First-principles data

Mn₃V (Immm); r2SCAN; D_calc 6.30 g/cm^3; energy relative to the most stable decomposition products 20 meV atom⁻¹; cohesive energy per atom 3.69 eV/atom; Fermi-level density of states 0.65 per eV per atom
C8H10BN (P21); HSE06; theoretical direct band gap 2.14 eV